Simulation summary

AM05 predicts that a substitutional N impurity at the O site (3-fold site) in BaV₃O₈ (barium vanadium oxide) (R3̄, no. 148) (substituted fraction x = 1/24) has a density of states within about 0.4 eV of the Fermi level of 0.288 states/eV per atom, a spin polarisation near the Fermi level of 69.69 %, a net spin moment of the cell of 1.994 μB and a largest spin moment on one atom of 0.780 μB.